Task: estimate the DFT (LDA) result for tetragonal Na2TaNbO6 in No. 123.
Answer: G_H 115.3 GPa, isotropic Young's modulus in the Voigt–Reuss–Hill (VRH) scheme 293.1 GPa, second-order elastic constant C11 484.6 GPa, second-order elastic constant C12 76.76 GPa and second-order elastic constant C13 76.74 GPa

Q: What does MACE-MPA-0 (machine-learned potential) give for trigonal Ga2NAs in No. 156 (using the Ga2NP cell parameters)?
A: The G_H is 31.55 GPa, the isotropic Young's modulus in the Voigt–Reuss–Hill (VRH) scheme is 85.66 GPa, the second-order elastic constant C11 is 130.6 GPa, the second-order elastic constant C12 is 72.44 GPa, the second-order elastic constant C13 is 81.68 GPa and the second-order elastic constant C33 is 184.8 GPa.